Calculated properties

According to HSE06 hybrid DFT, Zn substituting for Sn in rutile SnO2 [P4_2/mnm, no. 136] (μ_tot(q = +1) = 3 μB, μ_tot(q = 0) = 2 μB) (remark: the same atoms are lower as another defect; the carrier changes its orbital on the way; such barriers missed their lab check, and real ones can be far lower) has a Marcus capture barrier (electron capture at charge +1) of 0.48 eV and a Marcus capture barrier (hole capture at charge 0) of 0.06 eV.